At the r2SCAN level, NbHfC [R3m] shows a heat of formation of -0.6 eV atom⁻¹. At the HSE06 level, SnCdCu2Se2Te2 [Fmm2] shows a heat of formation of -0.4 eV atom⁻¹. At the MACE-MPA-0 (machine-learned potential) level, Ce2TiAlO6 [R-3] shows a heat of formation of -3.3 eV atom⁻¹. According to PBEsol, SnSbAs2 [Cm] has a heat of formation of 0.0 eV atom⁻¹. According to PBEsol, In2Co [P4/mmm] has a heat of formation of 0.0 eV atom⁻¹. According to PBEsol, ordered Rb0.5Cs0.5PbAs [C2/m] (remark: doubtful: it relaxed to a cell whose proportions differ from the given one's by over 8%) has a heat of formation of -0.3 eV atom⁻¹. At the WC level, Ag4H3F [I4/mmm] (remark: doubtful: it includes the strain energy of another functional's geometry) shows a heat of formation of 0.0 eV atom⁻¹. According to PBEsol, W3As4 [I4/mmm] has a heat of formation of 0.1 eV atom⁻¹. According to LDA, NiPtMo2 [Pmmm] has a heat of formation of -0.2 eV atom⁻¹. According to MACE-MPA-0 (machine-learned potential), AuNb4C2S [P-6m2] has a heat of formation of -0.6 eV atom⁻¹. According to r2SCAN+D3(BJ)-ATM, ordered Cd0.6Zn0.4Te [Imm2] has a heat of formation of -0.5 eV atom⁻¹. According to r2SCAN, MgAu2Al [Fm-3m] has a heat of formation of -0.5 eV atom⁻¹.